First-principles data

Formula; Symmetry; Functional; Remark; Mixing energy relative to Hf6C and Zr6C in the P-31m structure [meV per atom]
Hf3Zr3C; P1; DFT (LDA); doubtful: it includes the strain energy of another functional's geometry; 5.376